First-principles data

r2SCAN predicts that rhodium incorporated on the magnesium sublattice in periclase (MgO) (total magnetic moment 0 μB for q = +1 and 1 μB for q = 0) (remark: such values missed their lab check) has a ΔE$_{rel}$ at q = +1, initial geometry q = 0 of 1.46 eV, a dimensionless Huang–Rhys coupling constant S for the defect relaxing in charge state +1 from its charge 0 geometry of 20, an effective phonon frequency ħΩ for charge state +1 in the +1/0 configuration coordinate diagram of 66 meV, a ΔE$_{rel}$ at q = 0, initial geometry q = +1 of 1.56 eV, a dimensionless Huang–Rhys coupling constant S for the defect relaxing in charge state 0 from its charge +1 geometry of 22 and an effective phonon frequency ħΩ for charge state 0 in the +1/0 configuration coordinate diagram of 65 meV.
r2SCAN+rVV10 gives the nonpolar orthorhombic Pbcn polymorph of HfO$_2$ at an Ba cation fraction of 6.25% and a compensating O-vacancy site fraction of 3.12% (epitaxially strained to the (111) plane of the polar phase at +2% biaxial strain, in its own lowest-energy orientation, single Hf$_{30}$Ba$_2$O$_{62}$ SQS) (remark: not checked against measurements) a total energy relative to the ferroelectric orthorhombic (Pca2_1) film of 52.6 meV per formula unit.
transition-state theory with Eckart tunneling on PBE0-D3(BJ)//ωB97X-D3(BJ) gives the gas-phase protolysis SiH3N(CH3)2 + (CH3)2NNH2 → SiH2(N(CH3)2)(NHN(CH3)2) + H2 (remark: the same calculation in ωB97M-V missed its lab check on rates) a base-10 logarithm of the limiting high-pressure rate constant k$_∞$ in cm³ molecule⁻¹ s⁻¹ at 100 °C of -33.5, a base-10 logarithm of the limiting high-pressure rate constant k$_∞$ in cm³ molecule⁻¹ s⁻¹ at 200 °C of -30.0, a base-10 logarithm of the limiting high-pressure rate constant k$_∞$ in cm³ molecule⁻¹ s⁻¹ at 300 °C of -27.6 and a base-10 logarithm of the limiting high-pressure rate constant k$_∞$ in cm³ molecule⁻¹ s⁻¹ at 400 °C of -25.9.
HSE06-D3(BJ)//r2SCAN+rVV10 with a ωB97M-V cluster correction gives the reaction Si-H* + AlH3(NMe3) → Si-AlH2(NMe3)* + H2 (ligand exchange on a hydrogen-ended surface) on H/Si(100)-(2×1) with one H at each end of every dimer (in-plane supercell area of 1.18 nm²) (remark: not checked against measurements; includes a rearrangement after desorption) an effective barrier with desorption included (largest climb from any state to a later one along the reaction path) of 1.50 eV.